[LDA on r2SCAN+rVV10 geometries] substrate-free HfO2 film 6 cation layers thick, cut parallel to the (-111) plane of the monoclinic P21/c crystal, bare, doped with 1 Al for Hf and 1 F for O per 44 Å² cell, dopants in the outermost cation layer (remark: the same calculation in r2SCAN+rVV10 missed its lab check): dopant site energy relative to the mid-film position (negative = more stable) = -0.964 eV per Al
[LDA on r2SCAN+rVV10 geometries] free-standing (101) slab of tetragonal (P42/nmc) ZrO2 with 6 cation layers, indexed on a 3.6 × 3.6 × 5.2 Å cell, bare, doped with 1 Al for Zr and 1 interstitial H per 45 Å² cell, dopants in the second cation layer (remark: the same calculation in r2SCAN+rVV10 missed its lab check; the doped film is only metastable with the dopants in the middle): dopant site energy relative to the mid-film position (negative = more stable) = -0.369 eV per Al